DFT results

| Formula | Symmetry | System | Functional | Result |
|---|---|---|---|---|
| NiAs-type TiSe | - | - | vdW-DF3-opt1 | density of states within about 0.2 eV of the Fermi level 0.593 states/eV per atom; mean Fermi velocity 2.425 10⁵ m/s |
| ScTiMo4 | F-43m | - | r2SCAN | density of states within about 0.2 eV of the Fermi level 0.750 states/eV per atom; Drude plasma energy (mean over directions) 5.019 eV; resistivity times mean free path, ρλ (mean over directions) 10.12 10⁻¹⁶ Ω m² |
| HfZrZnIn | P4mm | on the lattice of HfTiZnIn | mBEEF | density of states within about 0.2 eV of the Fermi level 0.776 states/eV per atom; mean Fermi velocity 3.192 10⁵ m/s |
| TiW2 | I4/mmm | - | PBEsol | density of states within about 0.2 eV of the Fermi level 0.961 states/eV per atom; mean Fermi velocity 4.407 10⁵ m/s; Drude plasma energy (mean over directions) 6.429 eV; Drude plasma energy (in the basal plane) 7.148 eV; Drude plasma energy (along c) 4.670 eV; resistivity times mean free path, ρλ (mean over directions) 6.614 10⁻¹⁶ Ω m² |